- La2RuAgZn in P21/m: DFT-r2SCAN reflectance (450 nm) 57 %, reflectance (550 nm) 57 %, reflectance (633 nm) 57 %, reflectance (650 nm) 57 %
- ZrZnGa in P-6m2: DFT-r2SCAN mean Bader charge (Zr) 1.34 e, mean Bader charge (Zn) -0.57 e, mean Bader charge (Ga) -0.76 e
- SrCaPd4Sn2 in P-6m2: DFT-r2SCAN calculated band gap with spin-orbit coupling 0.00 eV
- Bi3SbS6 in Cmc21: r²SCAN+rVV10 mean Bader charge (Bi) 1.40 e, mean Bader charge (Sb) 1.26 e, mean Bader charge (S) -0.91 e
- NiCu in C2/m: DFT-r2SCAN quadrupole coupling size (Cu) 3.72 MHz, highest NQR line (Cu) 1.86 MHz
- K7Au3O2 in I4/mmm: r²SCAN shifted to the HSE06 gap calculated onset above band gap 0.07 eV, onset of direct absorption at 10 per μm 2.55 eV, direct absorption at 589 nm 6.7 per μm, efficiency of an ideal solar cell 0.5 μm thick by direct absorption 27.7 %
- Zr4SnSi in P4/mcc: DFT-r2SCAN permittivity at 633 nm (ε1) 1.0, permittivity at 633 nm (ε2) 18
- CuZnAuF6 in C2/c: r²SCAN shifted to the HSE06 gap refractive index at long wavelengths 1.74, electronic permittivity 3.03, refractive index at 589 nm 1.83, birefringence at long wavelengths 0.186, birefringence at 589 nm 0.246, Abbe number 7.2